DFT results

| Formula | Space group | Method | Heat of formation [eV atom⁻¹] |
|---|---|---|---|
| ordered PbGe0.5Si0.5 | I212121 | PBEsol | 0.32 |
| Nb2IrPt5 | I4/mmm | MACE-MPA-0 (machine-learned potential) | -0.53 |